First-principles data

DFT (LDA) gives HfTa₃In₈ (space group #139) (remark: doubtful: it includes the strain energy of another functional's geometry) an energy of mixing from HfIn2 and TaIn2 in the P4/mmm structure of -3.738 meV/atom.